Simulation summary

Within PBEsol+DMFT, tetragonal BaFe<sub>2</sub>C<sub>2</sub> in I4/mmm, No. 139 is found to have a largest lasting moment of a d shell in the paramagnet of 0.224 μB, a largest instantaneous moment of a d shell of 1.705 μB and a mass enhancement of the quasiparticles of 1.297.
Within HSE06 hybrid DFT, rhombohedral In<sub>2</sub>Al<sub>3</sub>P<sub>3</sub>Sb<sub>2</sub> in R3m, No. 160 is found to have a calculated band gap of 0.46 eV.
half-Heusler TiCoAs was studied in GGA-PBEsol, where its volume equals 14.2 Å³ per atom.
Within HSE06 hybrid DFT, tetragonal Ba<sub>2</sub>Sr<sub>2</sub>P<sub>2</sub>O in I4/mmm, No. 139 is found to have a calculated smallest direct gap of 1.229 eV.
cubic HfNi<sub>3</sub> in Pm-3m, No. 221 (fixed HfIr<sub>3</sub> cell) was studied in revTPSS, where its magnetic moment equals 0.00 μB per atom.
tetragonal Ra<sub>2</sub>SrHf<sub>2</sub>O<sub>7</sub> in I4/mmm, No. 139 was studied in GGA-PBEsol, where its calculated smallest direct gap equals 3.724 eV.
monoclinic Sc<sub>3</sub>Se<sub>2</sub>S<sub>2</sub> in C2/m, No. 12 was studied in HSE06 hybrid DFT, where its bulk modulus equals 66 GPa.
In2Ga2BN5 in I-4m2 was studied in r2SCAN meta-GGA, where its formation energy equals -0.21 eV per atom.